{"formula": "NbSi", "sg": "Cmcm", "xc": "hybrid DFT (HSE06)", "remark": "doubtful: it includes the strain energy of another functional's geometry", "formation energy [eV per atom]": -0.67}
{"formula": "MgHgSn2P4 (magnesium mercury tin phosphide)", "sg": "I-4", "xc": "hybrid DFT (HSE06)", "volume [Å³ per atom]": 25.1}
{"formula": "intermetallic HfRuRhAl", "sg": "F-43m", "xc": "DFT-PBEsol", "remark": "without LO-TO splitting", "highest zone-center phonon frequency [cm⁻¹]": 285}
{"formula": "Cu4SnBi", "sg": "F-43m", "xc": "r2SCAN-L", "density of states within about 0.2 eV of the Fermi level [states/eV per atom]": 0.334}
{"formula": "CaCo2SiSb", "sg": "Fmm2", "xc": "DFT (r2SCAN)", "lattice constant a [Å]": 5.625, "lattice constant b [Å]": 5.628, "lattice constant c [Å]": 10.76, "density [g/cm³]": 6.003, "mean distance to the nearest neighbour [Å]": 2.460, "mean distance from Sb to its 4 nearest neighbours [Å]": 2.484}
{"formula": "Cs2SrMnI6", "sg": "Fm-3m", "xc": "HSEsol", "mean electron effective mass [electron masses]": 0.28}
{"formula": "MgZn5CdTe7", "sg": "Cm", "xc": "evGW0@r2SCAN", "calculated smallest direct gap [eV]": 2.433}
{"formula": "PbSnSSe", "sg": "R3m", "xc": "DFT (r2SCAN)", "volume [Å³ per atom]": 27.2}